DFT results

Calculations on a Te_i⁰ center in Mo3WSe2Te6 (Pmm2) (24-atom supercell, referenced to the pure elements) with rev-vdW-DF2 yield a defect formation enthalpy ΔHf of 3.44 eV.
With DFT (PBEsol), we obtain for ZrHfS4 (P2/m) (remark: doubtful: it includes the strain energy of another functional's geometry) an enthalpy of formation of -1.60 eV per atom.